Simulation summary

diamond-cubic germanium [No. 227], C interstitial defect, at the measured lattice, charge +1, spin 1/2, about C2v symmetry, nucleus: Ge with 1 C at 1.95 Å and 3 Ge at 2.43 to 2.55 Å, 1.95 Å from the atom with the most spin, mean of 2 alike; r2SCAN on HSE06 geometries; Voronoi spin population of the atom -0.010 electrons
4H-silicon carbide [No. 186], Ti–N complex (Ti_Si–N_C), 4H polytype, charge 0, spin 1/2, on the hexagonal site of C and the quasi-cubic site of Si, about Cs symmetry, nucleus: Si with 1 N at 1.83 Å and 3 C at 1.86 to 1.89 Å, 3.0 Å from the atom with the most spin; PBEsol on HSE06 geometries; Voronoi spin population of the atom 0.017 electrons
hexagonal lanthanum oxide [No. 164], Y–Si complex (Y_La–Si_La), charge 0, spin 1/2, about Cs symmetry, nucleus: La with 7 O at 2.39 to 2.88 Å, 3.69 Å from the atom with the most spin, mean of 2 alike; r2SCAN on HSE06 geometries (remark: this charge is never the stable one); Voronoi spin population of the atom 0.118 electrons
monoclinic zirconia [No. 14], Ta–Ga complex (Ta_Zr–Ga_Zr), charge -1, spin 1/2, about C1 symmetry, nucleus: Ta with 7 O at 2.02 to 2.22 Å, part of the defect and with the most spin; PBEsol on HSE06 geometries; Voronoi spin population of the atom 0.448 electrons
α-alumina, O–Ge complex (O_i–Ge_Al), charge 0, spin 1/2, about C1 symmetry, nucleus: O with 3 Al at 1.83 to 2.03 Å and 1 Ge at 1.88 Å, 3.89 Å from the atom with the most spin; r2SCAN on HSE06 geometries (remark: this charge is never the stable one); Voronoi spin population of the atom 0.036 electrons
m-hafnium oxide, Be dopant on a Hf site, charge -1, spin 1/2, about C1 symmetry, nucleus: Hf with 7 O at 2.03 to 2.24 Å, 2.24 Å from the atom with the most spin; HSE (remark: this charge is never the stable one); Voronoi spin population of the atom -0.006 electrons; site-projected net spin of p character (PAW sphere) -0.001 electrons; atomic d spin population ρ_d (PAW sphere) -0.005 electrons
ordered Hf0.5Zr0.5O2 [No. 7], Y dopant on a Hf site, polar orthorhombic phase, Hf and Zr in alternate (001) planes, charge 0, spin 1/2, about C1 symmetry, nucleus: Hf with 7 O at 2.02 to 2.22 Å, 2.21 Å from the atom with the most spin; DD-PBE0 on HSE06 geometries (remark: a lower, rearranged state exists; the defect's images may have set the spin's place); Voronoi spin population of the atom -0.017 electrons
cubic Y2O3 [Ia-3], interstitial H next to interstitial O, charge 0, spin 1/2, about C1 symmetry, nucleus: Y with 6 O at 2.25 to 2.30 Å, 4.18 Å from the atom with the most spin; DD-PBE0 on HSE06 geometries (remark: this charge is never the stable one); Voronoi spin population of the atom 0.004 electrons
cubic indium oxide, Cd dopant on an In site, charge +1, spin 1, on the In site with 6 O at a mean 2.19 Å, about C2 symmetry, nucleus: Cd with 6 O at 2.15 to 2.36 Å, part of the defect, 2.34 Å from the atom with the most spin; r2SCAN on HSE06 geometries (remark: a lower, rearranged state exists); Voronoi spin population of the atom 0.096 electrons
diamond cubic silicon [No. 227], Se–Pt complex (Se_Si–Pt_Si), charge 0, spin 1, about C3v symmetry, nucleus: Si with 3 Si at 2.34 to 2.36 Å and 1 Se at 2.42 Å, 3.92 Å from the atom with the most spin, mean of 3 alike; DD-PBE0 on HSE06 geometries (remark: the ground state is unsure; sensitive to the k-mesh); Voronoi spin population of the atom 0.018 electrons
α-gallium nitride, Fe–Cd complex (Fe_Ga–Cd_Ga), charge -1, spin 5/2, about Cs symmetry, nucleus: Fe with 4 N at 1.90 to 1.99 Å, part of the defect and with the most spin; PBEsol on HSE06 geometries; Voronoi spin population of the atom 3.802 electrons
zircon-type ZrSiO4, H–La complex (H_i–La_Zr), charge +1, spin 1/2, about C1 symmetry, nucleus: Si with 4 O at 1.61 to 1.67 Å, 2.99 Å from the atom with the most spin; PBEsol on HSE06 geometries (remark: this charge is never the stable one); Voronoi spin population of the atom -0.003 electrons